CoCp(CO)2 adsorbed on amorphous SiO2 with 4.1 OH per nm², coverage 0.69 per nm², intact by RPBE-D3//r2SCAN+rVV10 (remark: the same calculation in r2SCAN+rVV10 missed its lab check; one small patch, and a learned potential made the glass; the surface is metastable, as it has a lower form) → adsorption energy (negative if bound) -0.88 eV
Hf(NMe2)4 adsorbed on Ge(100)-(2×1), with one Cl on each dimer atom, coverage 0.78 per nm², intact by HSE06-D3//r2SCAN+rVV10 (remark: not checked against measurements; the gap nearly closes, so it's sensitive to the cell and method; at best metastable, as a reacted form is lower in r2SCAN+rVV10) → adsorption energy (negative if bound) -0.65 eV
MoF₆ on an a-Al₂O₃ slab with a surface density of 7.2 F per nm², coverage 0.90 per nm², intact by rev-vdW-DF2//r2SCAN+rVV10 (remark: not checked against measurements; one small patch, and a learned potential made the glass; the surface is metastable, as it has a lower form; at best metastable, as a reacted form is lower in r2SCAN+rVV10) → adsorption energy (negative if bound) -0.57 eV
adsorbed CH₃F on Si(111):H with every surface Si site bearing one H, coverage 0.87 per nm², intact by RPBE-D3//r2SCAN+rVV10 (remark: not checked against measurements) → adsorption energy (negative if bound) -0.12 eV